Simulation summary

Within r2SCAN meta-GGA, La4Cu3Zn (Pmm2, no. 25) is found to have a zinc electric field gradient (V_zz) of -4.63 ×10²¹ V/m², an asymmetry parameter of the electric field gradient at Zn of 0.32, an abs(C_Q) for Zn of 13.7 MHz and a highest-frequency Zn NQR line of 4.02 MHz. YCo6Si6 (P6/mmm, no. 191) was studied in r2SCAN meta-GGA, where its yttrium electric field gradient (V_zz) equals -2.65 ×10²¹ V/m², its asymmetry parameter of the electric field gradient at Y equals 0.00, its cobalt electric field gradient (V_zz) equals -2.35 ×10²¹ V/m², its asymmetry parameter of the electric field gradient at Co equals 0.18, its abs(C_Q) for Co equals 23.9 MHz and its highest-frequency Co NQR line equals 5.11 MHz. Sc6Al2ON (Fm-3m) was studied in r2SCAN meta-GGA, where its nitrogen electric field gradient (V_zz) equals 0.00 ×10²¹ V/m². Within r2SCAN+rVV10, C8H5BrCl3N3 (P21/m) is found to have a bromine electric field gradient (V_zz) of 78.4 ×10²¹ V/m², an asymmetry parameter of the electric field gradient at Br of 0.04, an abs(C_Q) for Br of 585 MHz and a highest-frequency Br NQR line of 293 MHz.